Simulation summary

[r²SCAN+rVV10] La2FeAlO6 in I4/m, +3% biaxial strain in the (001) plane (remark: not the ground state): magnetic moment = 0.50 μB/atom
[DFT-r2SCAN] Mn₂CoZn in P4mm, #99: magnetic moment = 2.20 μB/atom
[DFT (LDA)] SrTiF₅ in C2/c, #15: magnetic moment = 0.14 μB/atom
[WC] CoNi₂Ga in P4/mmm, #123: magnetic moment = 0.48 μB/atom